DFT results

AgPSe (Pnma) / r²SCAN+rVV10 / volume: 22 Å³/atom
Mg₂CdZn₂Se₅ (I-4m2) / r2SCAN meta-GGA / volume: 25 Å³/atom
W₃B₂ (I4₁/amd) / r2SCAN meta-GGA / volume: 11 Å³/atom
KLiZnO2 (C2/m) / r2SCAN meta-GGA / volume: 13 Å³/atom
BaPd₃Sb (Imma) / r2SCAN meta-GGA / volume: 24 Å³/atom
TlMn2S4 (P2/m) / r2SCAN meta-GGA / volume: 23 Å³/atom
Cd3AsI2Cl (Pm) / r²SCAN+rVV10 / volume: 33 Å³/atom
CuAlGeTe₄ (I-4) / HSE06 hybrid DFT / volume: 30 Å³/atom